{"formula": "tetragonal AuPd₄Ba₂Ge₃", "sg": "P4̄m2, no. 115", "xc": "r²SCAN", "remark": "metallic, and in good metals electrons carry most of the heat", "Pugh's ratio B/G": 4.53, "longitudinal sound velocity [km s⁻¹]": 3.61, "v_t [km s⁻¹]": 1.49, "average elastic wave velocity v_m [km s⁻¹]": 1.69, "θ_D [K]": 181, "amorphous limit of the lattice thermal conductivity [W/mK]": 0.48}
{"formula": "cubic GaCuPtMg", "sg": "F4̄3m, no. 216", "xc": "r²SCAN", "remark": "metallic, and in good metals electrons carry most of the heat", "Pugh's ratio B/G": 4.25, "longitudinal sound velocity [km s⁻¹]": 4.18, "v_t [km s⁻¹]": 1.77, "average elastic wave velocity v_m [km s⁻¹]": 2.00, "θ_D [K]": 244, "amorphous limit of the lattice thermal conductivity [W/mK]": 0.72}
{"formula": "tetragonal Ni₇TaP₂", "sg": "I4/mmm, no. 139", "xc": "r²SCAN", "remark": "metallic, and in good metals electrons carry most of the heat", "Pugh's ratio B/G": 3.18, "longitudinal sound velocity [km s⁻¹]": 5.77, "v_t [km s⁻¹]": 2.72, "average elastic wave velocity v_m [km s⁻¹]": 3.06, "θ_D [K]": 399, "amorphous limit of the lattice thermal conductivity [W/mK]": 1.2}
{"formula": "triclinic C₁₄H₇N₄O₁₂Rb", "sg": "P1̄, no. 2", "xc": "r²SCAN+rVV10", "Pugh's ratio B/G": 2.56, "longitudinal sound velocity [km s⁻¹]": 3.27, "v_t [km s⁻¹]": 1.66, "average elastic wave velocity v_m [km s⁻¹]": 1.86, "θ_D [K]": 247, "amorphous limit of the lattice thermal conductivity [W/mK]": 0.73}